Simulation summary

Crystal  Space group  System  Theory  Remark  Result
CdZnS2  P3m1  -  PBE+D3  -  calculated minimum direct energy gap 1.431 eV
YPt5  P6/mmm  constrained to the YRh5 lattice  DFT (LDA)  doubtful  DOS near E_F (about ±0.2 eV) 0.575 states/eV per atom
cubic titanium trialuminide  -  -  DFT-PBEsol  -  mean atomic volume 15.4 Å3/atom
Si3C  P-4m2  (001) in-plane biaxial strain of +3.6%  DFT (r2SCAN)  -  lattice strain perpendicular to the (001) planes -2.261 %
KLiNb2O6  R3m  (0001) in-plane biaxial strain of +1.6%  DFT-PBEsol  doubtful  harmonic mean of the directional hole effective masses 2.111 m_0
CaH2O2  P-3m1  +4.5% biaxial strain in the (0001) plane  GW (G0W0@PBE)  -  calculated band gap 6.44 eV
GeSi3O8  P2/m  -  rigid-ion Morse (force field)  -  mean atomic volume 8.6 Å3/atom
LuAlO3  P63/mmc  -  HSE06@PBE  -  calculated band gap 5.36 eV
GeHfO4  F-43m  -  DFT-PBEsol  doubtful  ⟨d_NN⟩ 1.784 angstrom
Sr2NbAuO6  Fm-3m  -  PBE+rVV10L  -  DOS near E_F (about ±0.2 eV) 0.263 states/eV per atom
Li2TaNbO6  R3  -1.5% uniaxial strain along [0001]  PET-MAD-S 1.6 (machine-learned potential)  -  mean atomic volume 10.4 Å3/atom
WTi3Si3Ge  Pm  (001) in-plane biaxial strain of -1.2%  DFT (r2SCAN)  -  DOS near E_F (about ±0.2 eV) 0.424 states/eV per atom; energy difference ΔE with respect to the unstrained lattice 3.180 meV/atom; average in-plane normal stress (+ tensile, − compressive) -2.836 GPa